compound	space group	method	energy separation between the spin-up and spin-down valence band maxima [eV]	CBM offset between the two spin channels [eV]
cubic rubidium copper mercury fluoride (Rb₄Cu₃HgF₁₂)	#229	r2SCAN+U	0.19	0.32
Mg3B7O13S	I-4c2	r²SCAN	0.24	5.61
triclinic C₂₆H₂₆Cu₂N₈O₈	#2	r2SCAN+rVV10	0.42	1.06
trigonal potassium manganese vanadium chloride (KMnVCl₆)	#149	r2SCAN+U+rVV10	1.25	1.30
triclinic CrSi₄O₁₀	#2	r2SCAN+U	1.00	1.18
Ce2Th3O9	I-4m2	r2SCAN+U	2.74	0.16
monoclinic C₆H₁₈O₆P₃RuS₆	#15	r2SCAN+rVV10	0.31	1.44
AgVP2O7	P21/c	r2SCAN+U	0.98	1.28
rhombohedral strontium ruthenium iridium oxide (Sr₂RuIrO₆)	#148	r²SCAN	0.03	0.69
K5EuTaP4	Cc	r2SCAN+rVV10	1.18	0.03
K3Ce2USe6	C2/m	r2SCAN+rVV10	2.09	0.27
monoclinic barium vanadium oxide (Ba₅V₅O₁₄)	#5	r2SCAN+U	2.20	0.42
PuSnBr5	P21/m	r2SCAN+rVV10	0.69	1.39
tetragonal sodium calcium protactinium fluoride (Na₂CaPaF₈)	#119	r²SCAN	5.35	0.63
CuCoFeF6	P42nm	r2SCAN+U	1.03	2.40
tetragonal barium magnesium iron oxide (BaMg₃₀FeO₃₂)	#123	r2SCAN+U	0.01	0.05
monoclinic vanadium molybdenum oxide (VMoO₅)	#8	r2SCAN+U+rVV10	1.59	0.30
InPaV2O8	I-4	r²SCAN	2.56	0.46
cubic KBaGdWO₆	#216	r²SCAN	0.01	0.15
triclinic Cs₂Cu₂P₆O₁₈·8H₂O	#2	r2SCAN+U	0.18	2.73
RbCuIrBr6	C2	r2SCAN+rVV10	0.13	1.87
C20H28CuNa2O26	C2/m	r2SCAN+rVV10	0.70	0.31
trigonal thallium strontium molybdenum fluoride (TlSrMoF₆)	#163	r2SCAN+U	1.51	0.08
triclinic manganese titanium oxide (Mn₃TiO₆)	#1	r2SCAN+U	2.08	1.62